Calculated properties

* Ta6CrGa (Pm-3): v2-sregTM density of states N(E) averaged over approximately EF ± 0.4 eV 0.747 states/eV per atom, spin polarisation in the vicinity of the Fermi level -15.31 %, highest spin moment of any atom 1.747 μ_B